crystal & symmetry & theory & calculated band gap [eV] \\
\hline
SnCdO2 & P4mm & HSE06@PBE & 1.13 \\